First-principles data

Q: What does DFT (PBEsol) give for orthorhombic Zn3CdSeTe3 in Pmm2, #25?
A: The energy of formation is -0.4 eV per atom.

Q: What does PBEsol+DMFT give for MgMn2O3 in Immm (on the lattice of MgCu2O3)?
A: The largest lasting moment of a d shell in the paramagnet is 4.812 μB and the largest instantaneous moment of a d shell is 4.830 μB.

Task: estimate the SCAN result for trigonal ordered Sn0.25Si0.75 in P3m1, #156 (under 1 GPa pressure).
Answer: volume 23 Å³ per atom

Q: What does optB88-vdW give for rhombohedral Ca3GeN3 in R-3, #148?
A: The energy of formation is -1.2 eV per atom.

Q: What does hybrid DFT (HSE06) give for tetragonal ZnRh2Ta in P4/mmm, #123 (remark: without LO-TO splitting)?
A: The top optical phonon is 202 cm⁻¹.

Task: estimate the r2SCAN+D3(BJ) result for triclinic BiLi2RbBr3Cl3 in P1, #1 ((100) in-plane biaxial strain of +1%).
Answer: computed band gap 4.0 eV

Q: What does EAM (force field) give for cubic AuMoZr2 in Fm-3m, #225?
A: The shear modulus (Hill average) is 24.53 GPa, the Young's modulus (Hill average) is 69.86 GPa, the elastic constant C11 is 155.7 GPa, the elastic constant C12 is 151.5 GPa, the elastic constant C44 is 71.96 GPa and the Poisson's ratio (Hill average) is 0.424.

Q: What does HISS+SOC give for K4TeSe in P4/mmm?
A: The bulk modulus is 16 GPa.